According to r²SCAN+rVV10, a gain peak (mostly the scissor of CH2 bonded to C and Ir) in the infrared difference spectrum (after less before, reacting groups only, field normal to the surface, 20 cm-1 line width) of the step ZnEt* → Zn* + Et* (earlier: ZnEt2 dissociates at its bond to Et) on bare Ir(111) (1.0 nm² cell) (remark: not checked against measurements; noisy force constants; the product may have lower forms) has an infrared intensity gained (per cell, as that of one line of the same height) of 1.7 km/mol. At the r²SCAN+rVV10 level, a gain peak (mostly the Si-O stretch of O bonded to Si and Zn) in the infrared difference spectrum (after less before, reacting groups only, field normal to the surface, 20 cm-1 line width) of the step Zn-O-H* + Hf(NMe2)4 → Zn-O-Hf(NMe2)3* + HNMe2 (earlier: ZnMe2 binds at O-H and loses Me as CH4, then H2O replaces the grafted group's Me with OH, releasing CH4) on α-cristobalite SiO2(101) with 4.9 single silanols per nm² (1.6 nm² cell) (remark: not checked against measurements; the product may have lower forms) shows an infrared intensity gained (per cell, as that of one line of the same height) of 170 km/mol. At the r²SCAN+rVV10 level, a gain peak (mostly the antisymmetric deformation of CH3 bonded to N) in the infrared difference spectrum (after less before, reacting groups only, field normal to the surface, 20 cm-1 line width) of the step SiMe3* → SiMe2* + Me* (earlier: SiMe3(NMe2) dissociates at its bond to NMe2) on uncovered (111) face of aluminum (1.1 nm² cell) (remark: not checked against measurements; the product may have lower forms) shows an infrared intensity gained (per cell, as that of one line of the same height) of 2.9 km/mol. According to r²SCAN+rVV10, a gain peak (mostly the symmetric C-H stretch of CH3 bonded to Si) in the infrared difference spectrum (after less before, reacting groups only, field normal to the surface, 20 cm-1 line width) of the step SiH3CH3(g) → SiH3* + CH3* (at the two atoms of one dimer (bare Si and bare Si)) on otherwise H-covered Si(001)-2×1 (2.4 nm² cell) (remark: not checked against measurements; the product may have lower forms) has an infrared intensity gained (per cell, as that of one line of the same height) of 1.8 km/mol. At the r²SCAN+rVV10 level, a gain peak (mostly the umbrella of CH3 bonded to three Ru) in the infrared difference spectrum (after less before, reacting groups only, field normal to the surface, 20 cm-1 line width) of the step AlMe3 → AlMe2* + Me* on (2×2)-O/Ru(0001), 0.25 ML in hcp hollow sites (1.0 nm² cell) (remark: not checked against measurements; the product may have lower forms) shows an infrared intensity gained (per cell, as that of one line of the same height) of 6.7 km/mol. At the r²SCAN+rVV10 level, a gain peak (mostly the O-H stretch of OH bonded to two Hf; the lower in wavenumber of 2 such) in the infrared difference spectrum (after less before, reacting groups only, field normal to the surface, 20 cm-1 line width) of the step O-H* + O-MoO2Cl* → (O)2MoO2* + HCl (earlier: MoO2Cl2 binds at O-H and loses Cl as HCl) on hydroxylated (001)-oriented monoclinic HfO2 surface with 7.6 × 10¹⁴ bridging OH/cm² (1.1 nm² cell) (remark: not checked against measurements; the product may have lower forms) shows an infrared intensity gained (per cell, as that of one line of the same height) of 7.9 km/mol. According to r²SCAN+rVV10, a gain peak (mostly the O-H stretch of hydrogen-bonded OH bonded to two Al and Zn) in the infrared difference spectrum (after less before, reacting groups only, field normal to the surface, 20 cm-1 line width) of the step O-SiMe3* + ZnEt2 → O-ZnEt* + SiMe3Et (earlier: SiMe3(NMe2) binds at O-H and loses NMe2 as HNMe2) on α-Al2O3(0001) (hydroxylated, bridging OH: 15.3 nm⁻²) (1.4 nm² cell) (remark: not checked against measurements; the product may have lower forms) has an infrared intensity gained (per cell, as that of one line of the same height) of 1.5 km/mol. At the r²SCAN+rVV10 level, a gain peak (mostly the rock of CH3 bonded to N; the highest in wavenumber of 3 such) in the infrared difference spectrum (after less before, reacting groups only, field normal to the surface, 20 cm-1 line width) of the step S-H* + Hf(NMe2)4 → S-Hf(NMe2)3* + HNMe2 on (2×1)-reconstructed Ge(100) surface with each dimer capped by one SH and one H and all SH on the same side of the row (1.3 nm² cell) (remark: not checked against measurements; the product may have lower forms) shows an infrared intensity gained (per cell, as that of one line of the same height) of 15 km/mol. At the r²SCAN+rVV10 level, a gain peak (mostly the C-O stretch of O bonded to C and two Mo; the higher in wavenumber of 2 such) in the infrared difference spectrum (after less before, reacting groups only, field normal to the surface, 20 cm-1 line width) of the step CoCp(CO)2 → Co(C5H5)(CO)* + CO* on uncovered (110) face of molybdenum (1.1 nm² cell) (remark: not checked against measurements; the product may have lower forms) shows an infrared intensity gained (per cell, as that of one line of the same height) of 15 km/mol. According to r²SCAN+rVV10, a gain peak (mostly the umbrella of CH3 bonded to Si) in the infrared difference spectrum (after less before, reacting groups only, field normal to the surface, 20 cm-1 line width) of the step O-H* + SiMe3(NMe2) → O-SiMe3* + HNMe2 on hydroxylated (001)-oriented monoclinic ZrO2 surface with 7.5 × 10¹⁴ bridging OH/cm² (1.1 nm² cell) (remark: not checked against measurements; the product may have lower forms) has an infrared intensity gained (per cell, as that of one line of the same height) of 18 km/mol. According to r²SCAN+rVV10, a gain peak (mostly the O-H stretch of OH bonded to Ga and In) in the infrared difference spectrum (after less before, reacting groups only, field normal to the surface, 20 cm-1 line width) of the step O-SiH2(NHtBu)* + H2O → O-SiH2(OH)* + tBuNH2 (earlier: SiH2(NHtBu)2 binds at O-H and loses NHtBu as tBuNH2) on amorphous InGaZnO4 surface with 6.9 OH groups per nm² (1.2 nm² cell) (remark: not checked against measurements; one small patch, and a learned potential made the glass; the product may have lower forms) has an infrared intensity gained (per cell, as that of one line of the same height) of 16 km/mol. At the r²SCAN+rVV10 level, a gain peak (mostly the scissor of NH2 bonded to Hf) in the infrared difference spectrum (after less before, reacting groups only, field normal to the surface, 20 cm-1 line width) of the step N-Hf(NH2)(NMe2)2* + NH3 → N-Hf(NH2)2(NMe2)* + HNMe2 (earlier: Hf(NMe2)4 binds at N-H and loses NMe2 as HNMe2, then NH3 replaces the grafted group's NMe2 with NH2, releasing HNMe2) on NH2/NH-terminated β-Si3N4(0001) (6.0 NH2 nm⁻², 6.0 NH nm⁻²) (1.5 nm² cell) (remark: not checked against measurements; the product may have lower forms) shows an infrared intensity gained (per cell, as that of one line of the same height) of 13 km/mol.